DFT results

formula; symmetry; system; functional; result
Ag2CaSe4Si; I222; -; r2SCAN+rVV10 and r2SCAN; "elastic constant (C44) 10.8 GPa; elastic constant (C55) 13.1 GPa; elastic constant (C66) 12.4 GPa"
As5Ba8F; I-4; conduction-band electrons; HSE06 + SOC; "Seebeck coefficient at 300 K (doping 1e+18 per cm³) -403 μV/K; Seebeck coefficient at 300 K (doping 1e+19 per cm³) -214 μV/K; Seebeck coefficient at 300 K (doping 1e+20 per cm³) -73 μV/K; Seebeck coefficient at 300 K (doping 1e+21 per cm³) -31 μV/K"